First-principles data

According to r2SCAN+rVV10, the (100) surface plane of zinc indium gallium selenide (ZnInGaSe4) (I-4) (terminated by 2 Se over ZnInGa, from the bulk band edges) has a conduction band minimum below the vacuum level of 4.87 eV.
At the HSE06 level, the double perovskite Ca2FeSbO6 (010) surface (terminated by 2 O over Ca, from the bulk band edges) shows a conduction band minimum below the vacuum level of 3.85 eV.
According to r²SCAN, the (010) surface plane of magnesium niobium oxide (MgNb3O8) (Cm) (terminated by MgNb3O8 over MgNb3O8, from the bulk band edges) has a conduction band minimum below the vacuum level of 3.57 eV.
At the HSE06 level, the (100) surface of Ba6TeSe2S3 (C2/m) (ending in Ba over BaSeS, from the bulk band edges) shows a conduction band minimum below the vacuum level of 1.88 eV.
At the r²SCAN level, the B2 Ba3 N4 (011) surface (P2_12_12_1) (terminated by half a layer of Ba2N2 over Ba, from the bulk band edges) shows a conduction band minimum below the vacuum level of 0.12 eV.
According to HSE06, the (001) surface of C7H7NO5U (P-1) (ending in 2 H over H, from the bulk band edges) has a conduction band minimum below the vacuum level of 2.72 eV.
According to HSE06, the (110) surface of BaSrSnSe4 (Ama2) (ending in Se over Se and Se, from the bulk band edges) has a conduction band minimum below the vacuum level of 3.66 eV.
According to r2SCAN+rVV10, the (10-1) surface plane of lead selenide (PbSe2) (C2/m) (terminated by Se over Se and Pb, from the bulk band edges) has a conduction band minimum below the vacuum level of 4.69 eV.
At the HSE06 level, the (110) surface plane of magnesium tin oxide (Mg3Sn2O7) (Cmc2_1) (terminated by O over Sn, from the bulk band edges) shows a conduction band minimum below the vacuum level of 3.88 eV.
According to r²SCAN, the rock-salt GaN (311) surface (terminated by half a layer of N over Ga, from the bulk band edges) has a conduction band minimum below the vacuum level of 4.90 eV. As measured, GaN (P63mc) has an electron affinity of 4.1 eV (n-type).
At the r²SCAN level, the B2 Ba1 O6 Zr1 (01-12) surface (R-3c) (terminated by O over half a layer of Ba and B, from the bulk band edges) shows a conduction band minimum below the vacuum level of 1.46 eV.
At the r2SCAN+rVV10 level, the (210) surface of KSrPS4 (Pnma) (ending in K over S, from the bulk band edges) shows a conduction band minimum below the vacuum level of 2.26 eV.
According to HSE06, the (001) surface plane of silver palladium rhodium oxide (AgPdRhO4) (Imma) (terminated by Ag over 2 O, from the bulk band edges) has a conduction band minimum below the vacuum level of 4.72 eV.
According to HSE06, the (010) surface of MnFeSi2O6 (C2/c) (ending in half a plane of Fe over 2 O, from the bulk band edges) has a conduction band minimum below the vacuum level of 2.40 eV.
At the HSE06 level, the Li2 O6 Sn1 Te1 (010) surface (Pnn2) (terminated by O over 2 O, from the bulk band edges) shows a conduction band minimum below the vacuum level of 4.75 eV.
At the HSE06 level, the (10-11) surface plane of aluminum rhodium oxide (AlRhO3) (P6_3/mmc) (terminated by half a layer of Rh over 2 O, from the bulk band edges) shows a conduction band minimum below the vacuum level of 2.70 eV.